1. TiTaSn, (001) film, about 7 Å thick, with Pb for the outermost Sn: PBEsol mean density of states in a window of roughly ±0.2 eV centred on E_F 0.716 states/eV per atom